PBEsol ΔSCF on r2SCAN+rVV10 geometries run on bare Ir(111), C atom (bonded to 3 H and Si; one of 3 alike) of intact adsorbed SiMe3(OH), coverage 0.98 per nm² (remark: its lab check passed, but had no case like this) finished: core-level C 1s binding energy (from the Fermi level, calibrated to one measured line) = 283.72 eV
LC-ωPBE-D3(BJ)/SMD//B3LYP-D4 run on the aqueous cleavage of the Si-N bond of Si(OPO(OH)2)(OH)2-NHSiH3 (a cluster model of nitride in phosphoric acid) by F⁻ with NH4⁺, 3 further explicit waters, etchant at 1 mol/L, its parts already together, associative path (remark: this method missed its lab check; the change with temperature is unreliable; a deeper minimum may come first, from which it would be higher; ωB97M-V's Si-N barriers are far below those from measured etch rates) finished: log10 of the Eyring rate per bond in s⁻¹ (80 °C, 1 mol/L of preassociated etchant) = 7.0
harmonic transition-state theory on optB88-vdW//rev-vdW-DF2 run on surface step AlI3* + NiCl2* → AlClI3* + NiCl* on the aluminum-terminated (10-11) face of Ni2Al3 (remark: the same calculation in rev-vdW-DF2 missed its lab check on barriers; further bonds break past the saddle) finished: log10 of the forward rate constant in s⁻¹ (200 °C, per site at unit coverages) = 1.2, log10 of the forward rate constant in s⁻¹ (300 °C, per site at unit coverages) = 3.2, log10 of the forward rate constant in s⁻¹ (400 °C, per site at unit coverages) = 4.6
PBEsol run on single Zn atom adsorbed at a close-packed step of Al(100) (remark: the same calculation in r2SCAN+rVV10 missed its lab check on metal adatoms) finished: adsorption energy at the step's foot, from the free atom (negative if bound) = -1.497 eV
RPBE on r2SCAN geometries run on fluorinated monoclinic HfO2(-111), with 18.3 F per nm², one impact of a neutral 50 eV Ar atom, incident along the normal, aimed at a point 0.1 Å from the highest Hf atom, on a line that passes 0.54 Å from F 1.8 Å above the top and 0.10 Å from Hf at the top, slab at 0 K, at the moment of the greatest force on the projectile (remark: not checked against measurements; one trajectory, not a mean) finished: potential energy (relative to the slab at rest and the projectile far away) = 17.16 eV
rev-vdW-DF2 run on one Hf atom on free-standing monolayer 1H-NbS2 with two S vacancies, one in each face and as close as they can be, where it lands, in a periodic sheet of 46 atoms finished: work function (on the atom's side) = 5.40 eV
r2SCAN+rVV10 run on Si0.5Ge0.5(100) with the buckled-dimer p(2×2) reconstruction, originally bare, with an adsorbed Cl density of 6.5 atoms nm⁻², removal of one surface atom as SiCl(g), 1.23 nm² surface cell (remark: not checked against measurements; an upper bound; one random arrangement of the alloy) finished: removal energy (at the easiest site found, with any ligands taken from the surface) = 5.52 eV
ωB97X-D3(BJ) run on reactant complex of the gas-phase protolysis Pt(CH3O)(MeCp)(CH3)2 + CH3OH → Pt(CH3O)2(MeCp)(CH3) + CH4, spin-zero state finished: entropy at 298 K and 1 bar relative to the separated reactants = -153.7 J/(mol K), total Hirshfeld charge on the first reactant's atoms = 0.10 e
r2SCAN+rVV10//rev-vdW-DF2 run on reaction chd* → cyclo[CH2CHCHCHCHCH]* + H* on Rh(111) precovered with 11.9 H per nm², 1.01 nm² cell, chd: 1,3-cyclohexadiene (remark: the same calculation in rev-vdW-DF2 missed its lab check on clean surfaces' barriers; the slab's lower magnetic state isn't used) finished: activation barrier from the adsorbed reactant = 0.46 eV
r2SCAN molecular dynamics run on AlAs in F-43m, knocked-on arsenic atom, 144-atom cell, T = 0 K, struck atom bound to 4 Al atoms, initial momentum tilted about 3° from [110] and 33° from the direction of a bonding partner, As atom 4.0 Å forward along the recoil axis at a lateral offset of 0.2 Å finished: greatest kinetic energy of any other atom (after a recoil of 6.91 eV) = 1.6 eV, greatest kinetic energy of any other atom (after a recoil of 8.29 eV) = 2.0 eV, greatest kinetic energy of any other atom (after a recoil of 9.95 eV) = 2.3 eV, greatest kinetic energy of any other atom (after a recoil of 11.9 eV) = 2.8 eV, greatest kinetic energy of any other atom (after a recoil of 14.3 eV) = 3.3 eV, greatest kinetic energy of any other atom (after a recoil of 17.2 eV) = 3.8 eV
r²SCAN run on amorphous mixed oxide of indium, gallium and zinc in the atomic proportions 3:1:1, In atom (bonded to 6 O; 2.49 Å from the defect) at interstitial H (charge -1; as a hydroxyl; nearest metals Zn at 2.3 Å, In at 2.4 Å, In at 2.5 Å, In at 3.0 Å and In at 3.2 Å) (remark: not checked against measurements; a learned potential made the glass; it may ionize in a larger cell; metals trap two of the electrons, and in HSE06 such forms are almost never as stable as charge +1; without the cell's charged background, about 0.2 eV higher per unit of positive charge; with the core hole its sign may differ) finished: initial-state In 1s binding-energy shift (relative to its element's mean in the defect-free film) = -0.21 eV, initial-state In 1s binding-energy shift (relative to the same atom without the defect) = -0.56 eV
B3LYP-D4/C-PCM run on aqueous cleavage of the In-O bond of In(OH)2(H2O)-OGa(OH)2(H2O) (a cluster model of an oxide of In, Ga, Zn or Sn, such as IGZO or ITO) by oxalic acid, microsolvated by 3 extra waters, 1 mol/L etchant, metal binds the entering ligand first (remark: this method missed its lab check; the metal has fewer neighbors than in many solids, so may react far more easily than its film; the metal may hold too few waters; ωB97M-V's barriers on metals are below measured ones; forms with a further bridge, which can be much lower, were left out) finished: Gibbs energy rise at 25 °C (between the two points that set ωB97M-V's barrier) = 48.2 kJ/mol
PBEsol on HSE06 geometries run on ZnGaInO4 in P2/m, Zn_Ga–Li_Zn center, S = 1/2 center in charge state -1, symmetry close to C1, host with ordered rows of Ga and Zn finished: net spin on all the Ga atoms = 0.00 electrons, net spin on all the In atoms = 0.00 electrons, net spin on all the Li atoms = 0.00 electrons, net spin on all the O atoms = 0.97 electrons, net spin on all the Zn atoms = 0.04 electrons
PBE0-D3(BJ) on r2SCAN+rVV10 geometries run on OSG (SiCOH) with a Si-CH2-Si to Si-O-Si ratio of 1:3 (Si32C16O48H32 cell), reaction Si-O + CH3OH → Si-OCH3 + H-O of one molecule with one Si-O bond, a single typical 1.62 Å bond between the attacked Si (bound to 3 O, 1 C) and the leaving O (bound to 2 Si, bond angle 133°) (remark: the same calculation in r2SCAN+rVV10 missed its lab check on reaction energies; the glass is a bond-switching model) finished: reaction energy (from the free gas and the empty glass, negative if favourable) = 1.17 eV
r²SCAN run on GaN, Mn_Ga–B_Ga center, charge +2, Cs symmetry, local vibrational mode: the 6th highest of 8 found about its light atoms, in a phonon gap finished: share of the mode's kinetic energy (on the defect's B) = 0.26, share of the mode's kinetic energy (on an N 1.53 Å from the defect's B, the highest in share of 3 such) = 0.22, share of the mode's kinetic energy (on an N 1.53 Å from the defect's B, the 2nd highest in share of 3 such) = 0.16, share of the mode's kinetic energy (on an N 1.53 Å from the defect's B, the 3rd highest in share of 3 such) = 0.15, angle of the motion from the c axis (for the defect's B) = 33 degrees
r2SCAN-D4//ωB97X-D3(BJ) run on intermediate of the gas-phase protolysis Pt(CH3)2(cod) + PH3 → Pt(CH3)(PH2)(cod) + CH4, singlet, whose only reacting bonds are the old Pt-C and the new Pt-P; cod: 1,5-cyclooctadiene (remark: not checked against measurements) finished: enthalpy at 298 K relative to the separated reactants = 43.7 kJ/mol
HSE06 run on tetragonal rutile SnO2, Ni_Sn, spin-polarized, total moment 3 μB at charge state -1 and 2 μB at charge state -2 (remark: the spin is unsure) finished: mass-weighted displacement ΔQ between the charge states (-1/-2) = 1.02 amu^½ Å, largest displacement of an atom between the charge states (-1/-2) = 0.08 Å
r2SCAN-D4//ωB97X-D3(BJ) run on gaseous VCl3(NHtBu), name: (tert-butylamido)trichlorovanadium (remark: not checked against measurements; the double hybrid and the other functionals disagree) finished: vertical ionization energy = 8.05 eV
r2SCAN+rVV10 run on bare Ru(0001), band of the rock of CH3 bonded to N (mixed with the antisymmetric N-C stretch of CH3 bonded to N; the 3rd highest in wavenumber of 3 such; 2 modes per cell) at the reacting site before the step SiMe3* → SiMe2* + Me* (earlier: SiMe3(NMe2) dissociates at its bond to NMe2), 1.0 nm² cell finished: share of the named motion in the band = 70 %
HSE06//r2SCAN+rVV10 run on clean GaAs(110) surface after uptake of 8.9 H atoms/nm², removal of one surface atom as AsH3(g), 1.35 nm² surface cell (remark: not checked against measurements; an upper bound) finished: removal energy (at the easiest site found, with any ligands taken from the surface) = 2.52 eV
rev-vdW-DF2 run on subsurface interstitial F under the Mo/Si-terminated tetragonal MoSi2(110) surface, the most weakly bound atom of an adsorbed layer of 9.3 F atoms/nm² (5 per cell), with the others left on the surface, most stable site 2.15 to 4.3 Å deep (remark: metastable, as a structure with a displaced host atom lies lower) finished: largest displacement of a host atom (in the cell, from all its F atoms together) = 0.92 Å, strain energy of the host lattice (in the cell, from all its F atoms together) = 2.89 eV
r²SCAN run on amorphous In-Ga-O with In:Ga = 3:1, In atom (bonded to 5 O; 3.11 Å from the defect) at interstitial H (charge +1; as a hydroxyl; nearest metals In at 2.6 Å, Ga at 2.6 Å, Ga at 2.7 Å, In at 2.9 Å and In at 2.9 Å) (remark: not checked against measurements; a learned potential made the glass; without the cell's charged background, about 0.2 eV higher per unit of positive charge; with the core hole its sign may differ) finished: initial-state In 1s binding-energy shift (relative to its element's mean in the defect-free film) = 0.34 eV, initial-state In 1s binding-energy shift (relative to the same atom without the defect) = 0.17 eV
HSE06 run on diamond cubic Si in Fd-3m, Te on Si's site next to interstitial C, net spin 0 μB at charge +2 and 1 μB at charge +1 (remark: such energies were too low in their lab check) finished: vertical emission energy if radiative (electron capture at charge +2) = 0.48 eV, vertical photoionization energy (hole release from charge +2) = 0.66 eV
HSE06-D3(BJ)//r2SCAN+rVV10 run on Ge(111), with one H on each top Ge atom, etch step (*Ge)GeH2F → *GeH + GeHF(g) (GeHF leaving), 1.25 nm² cell (remark: r2SCAN+rVV10 missed its lab check on desorption) finished: reaction energy (to the separated products) = 1.84 eV
ωB97M-V/C-PCM//B3LYP-D4 run on the aqueous cleavage of the Ge-Ge bond of Ge(OH)F2-GeH3 (a cluster model of germanium) by F⁻, 3 further explicit waters, etchant at 1 mol/L, associative path (remark: this method missed its lab check) finished: Gibbs energy of the reactant complex relative to the separated reactants (25 °C) = 20.2 kJ/mol, Gibbs energy of the first transition state relative to the separated reactants (Ge-F forms and Ge-O forms, 25 °C) = 79.7 kJ/mol, Gibbs energy of the first intermediate relative to the separated reactants (adduct, 25 °C) = 13.3 kJ/mol, Gibbs energy of the second transition state relative to the separated reactants (Ge-Ge breaks, 25 °C) = 121.5 kJ/mol, Gibbs energy of the second intermediate relative to the separated reactants (with the bond broken and a new group on the center, 25 °C) = 98.6 kJ/mol, Gibbs energy of the third transition state relative to the separated reactants (2 H transfers, 25 °C) = 103.4 kJ/mol
r2SCAN ΔSCF run on amorphous Ga-Zn-O with Ga:Zn = 2:1, Ga atom (neighbours O at 1.90, 1.91, 1.94, 1.94 and 1.94 Å; nearest metal Ga at 2.88 Å; 2.41 Å from the defect) at interstitial H (charge +1; as a hydroxyl; nearest metals Zn at 2.3 Å, Ga at 2.4 Å, Ga at 2.9 Å, Zn at 3.0 Å and Ga at 3.1 Å) (remark: not checked against measurements; a learned potential made the glass; includes a lasting rearrangement of the glass; without the cell's charged background, about 0.2 eV higher per unit of positive charge) finished: core-level Ga 2p binding-energy shift (relative to its element's mean in the defect-free film) = 0.09 eV
PBE0-D3(BJ)//ωB97X-D3(BJ) run on reactant complex of the gas-phase oxidative addition Ru(acac)2(CO) + CH3CH2I → Ru(C2H5)(acac)2I(CO), singlet; acac: acetylacetonate (remark: not checked against measurements) finished: enthalpy at 298 K relative to the separated reactants = -71.0 kJ/mol
PBEsol on HSE06 geometries run on quartz-type GeO2, Y_Ge–P_Ge center, charge +1, spin 1/2, about C1 symmetry, nucleus: Ge with 4 O at 1.74 Å, 4.42 Å from the atom with the most spin (remark: a lower, rearranged state exists; the isotropic part lacks core polarization) finished: isotropic ⁷³Ge hyperfine coupling a = 1.30 MHz, axial ⁷³Ge hyperfine coupling b (A∥ = a + 2b) = -0.02 MHz
r²SCAN run on WN in Pm-3m, lanthanum impurity atoms dissolved, rich limits from the elemental reference phases or the onset of spontaneous vacancy formation, neglecting secondary compound phases (remark: not checked against measurements; a lower resting form isn't counted; this route is in doubt) finished: equilibrium activation energy of diffusion as an interstitial, from its most stable site (W-rich) = 5.78 eV, equilibrium activation energy of diffusion as an interstitial, from its most stable site (N-rich) = 6.27 eV
PBEsol on rescaled r2SCAN geometries run on TiSi2 in Cmcm, free-standing 2.93 nm thick (010) film, 21 atomic layers, both faces Si-terminated and cut 1.99 Å above the next Ti layer, 300 K, current along [100] (remark: not checked against measurements) finished: ballistic conductance per width = 15.9 G₀/nm, ballistic conductance per cross-sectional area = 0.424 ×10¹⁵ S/m², ratio to the bulk's ballistic conductance per area = 1.12, ratio to the bulk's conductivity (at the same constant relaxation time) = 1.04
transition-state theory on r2SCAN+rVV10 run on single Hf atom adsorbed at a close-packed step of W(110) (remark: this method missed its lab check on barriers; the program warned about an electronic state; the slab's magnetism may be an artefact; the prefactor is assumed, and may be tenfold off) finished: rate per path of descending the step by exchange (25 °C) = 5.7e-18 s⁻¹, rate per path of descending the step by exchange (100 °C) = 4.6e-12 s⁻¹, rate per path of descending the step by exchange (250 °C) = 2.5e-05 s⁻¹, rate per path of descending the step by exchange (400 °C) = 0.13 s⁻¹
r²SCAN run on amorphous In-Zn oxide (In:Zn = 2:1), Zn atom (bonded to 4 O; 3.94 Å from the defect) at interstitial H (charge -1; as a hydroxyl; nearest metals Zn at 2.3 Å, Zn at 2.4 Å, Zn at 2.7 Å, In at 2.7 Å and In at 3.0 Å) (remark: not checked against measurements; a learned potential made the glass; it may ionize in a larger cell; metals trap two of the electrons, and in HSE06 such forms are almost never as stable as charge +1; without the cell's charged background, about 0.2 eV higher per unit of positive charge; with the core hole its sign may differ) finished: initial-state Zn 1s binding-energy shift (relative to its element's mean in the defect-free film) = 0.12 eV, initial-state Zn 1s binding-energy shift (relative to the same atom without the defect) = 0.20 eV